We ran r2SCAN+rVV10 on HgHI [C2] and found that its Bader partial charge averaged over Hg sites is 0.28 e, its Bader partial charge averaged over H sites is -0.01 e and its Bader partial charge averaged over I sites is -0.27 e.

When monoclinic NaMn2InCl6 [C2/c] is calculated with r2SCAN+U+rVV10, the Neel temperature is 24 K, the T_MFA is 54 K, the paramagnetic Curie–Weiss temperature is -59 K, the energy span of the magnon dispersion is 5.4 meV, the spin-wave velocity along the fastest direction is 2.5 km s⁻¹ and the spin-wave velocity along the slowest direction is 0.75 km s⁻¹.

When orthorhombic CsKS3 [Cmc21] is calculated with r2SCAN + spin-orbit coupling, the spin-splitting energy ΔE (VB) is 1 meV and the SOC-induced conduction-band spin splitting is 0.00 meV.

We ran r²SCAN on tetragonal YRuIrP2 [I-4m2] and found that its ε_2 at 3 eV excluding the intraband (Drude) term is 13 and its ε_2 at 5 eV excluding the intraband (Drude) term is 11.

When cubic NaBa2AmO6 [Fm-3m] is calculated with r²SCAN, the volume per atom is 15 Å³/atom.

We ran r²SCAN on rhombohedral PdAl4Si [R-3m] and found that its 4d-projected electron count per Pd site in the occupied bands is 9.3, its Pd 4d-band center vs. E_F (occupied states) is -4.74 eV, its 3p-projected electron count per Al site in the occupied bands is 2.0, its Al 3p-band center vs. E_F (occupied states) is -4.03 eV, its 3p-projected electron count per Si site in the occupied bands is 3.1 and its Si 3p-band center vs. E_F (occupied states) is -4.22 eV.

When rhombohedral CdIrF6 [R-3] is calculated with r²SCAN, the ΔH_f is -2.0 eV/atom.

We ran r²SCAN on rhombohedral Cu2MnTi3Se8 [R-3m] (remark: metallic, and in good metals electrons carry most of the heat) and found that its K/μ is 2.61, its P-wave velocity V_P is 4.58 km s⁻¹, its shear-wave speed c_s is 2.31 km s⁻¹, its mean sound velocity v_m is 2.59 km s⁻¹, its Debye temperature T_D is 280 K and its lower limit of lattice thermal conductivity is 0.67 W/mK.

When triclinic CsScH2As2O8 [P-1] is calculated with r²SCAN, the conduction-band effective mass is 0.58 mₑ.

We ran r2SCAN + spin-orbit coupling on monoclinic TlF4 [C2/m] and found that its r2SCAN+SOC band gap is 3.02 eV.

We ran r2SCAN+rVV10 on monoclinic ScPaBr6 [C2/m] and found that its effective mass of holes in the [101] direction is 0.71 mₑ, its b-axis hole effective mass is 16 mₑ and its effective mass of holes in the [10−1] direction is 45 mₑ.

We ran r²SCAN on monazite-type calcium sulfate and found that its elastic tensor component C46 is -8.0 GPa.

When monoclinic Ba3CeTh2N6 [C2/m] is calculated with r2SCAN shifted to the HSE06 gap, the refractive index in the long-wavelength limit is 2.77, the high-frequency dielectric constant is 7.66, the refractive index at 589 nm is 2.89, the birefringence Δn at long wavelengths is 0.085, the optical anisotropy Δn (589 nm) is 0.144 and the photon energy hν at the 1 per micron onset of direct absorption is 1.31 eV.

When Na3Cd2RuO6 [C2/m] is calculated with r2SCAN shifted to the HSE06 gap, the refractive index in the long-wavelength limit is 2.21, the high-frequency dielectric constant is 4.89, the refractive index at 589 nm is 2.43, the birefringence Δn at long wavelengths is 0.267, the optical anisotropy Δn (589 nm) is 0.444 and the photon energy hν at the 1 per micron onset of direct absorption is 2.53 eV.

When KMgMoF6 [Imma] is calculated with r2SCAN+U, the average volume of potassium atoms by Bader partitioning is 22.8 Å^3, the average volume of magnesium atoms by Bader partitioning is 4.4 Å^3, the average volume of molybdenum atoms by Bader partitioning is 13.0 Å^3 and the average volume of fluorine atoms by Bader partitioning is 15.7 Å^3.

When SbPS4 [P21/m] is calculated with HSE06, the calculated minimum direct energy gap is 2.20 eV, the calculated E_g (with SOC) is 1.97 eV and the calculated smallest same-k valence-to-conduction gap with SOC is 2.11 eV.

When monoclinic CuInHfS3 [P21/m] is calculated with r2SCAN + spin-orbit coupling, the spin-splitting energy ΔE (VB) is 0.00 meV, the k-linear spin-splitting coefficient of the valence band is 0.00 eV Å, the SOC-induced conduction-band spin splitting is 0.00 meV and the spin-splitting parameter α of the conduction band is 0.00 eV Å.

When monoclinic ordered GeTe0.5Se0.5 [Pm] is calculated with r2SCAN+rVV10, the ε_2 at 0.5 eV excluding the intraband (Drude) term is 4.0, the ε_2 at 0.75 eV excluding the intraband (Drude) term is 6.7, the ε_2 at 1 eV excluding the intraband (Drude) term is 16, the ε_2 at 1.25 eV excluding the intraband (Drude) term is 32, the ε_2 at 1.5 eV excluding the intraband (Drude) term is 41 and the ε_2 at 2 eV excluding the intraband (Drude) term is 40.

We ran r²SCAN on monoclinic Li2MnHfS4 [P2/m] and found that its nearest-neighbour bond length d(Hf–S) is 2.53 Å, its nearest-neighbour bond length d(Mn–S) is 2.57 Å and its nearest-neighbour bond length d(Li–S) is 2.59 Å.

When monoclinic Ag3GaAl2 [P21/m] is calculated with r²SCAN, the bulk resistivity times mean free path along the axis where the product is largest is 17.1 ×10⁻¹⁶ Ω m².

When monoclinic FrMn(SeO4)2 [C2/m] is calculated with r2SCAN+U, the Mn spin moment magnitude (with SOC) is 3.41 μB.

We ran r²SCAN on monoclinic Ca3Er2UN6 [C2/m] and found that its uranium electric field gradient (V_zz) is 18.0 ×10²¹ V/m² and its electric field gradient asymmetry η at the uranium nucleus is 0.06.

We ran r²SCAN on orthorhombic Rb3AuSi4 [Pmmn] and found that its conduction-band effective mass is 0.58 mₑ.

When Zr2Si [Pnma] is calculated with r²SCAN, the average volume of zirconium atoms by Bader partitioning is 17.2 Å^3 and the average volume of silicon atoms by Bader partitioning is 25.2 Å^3.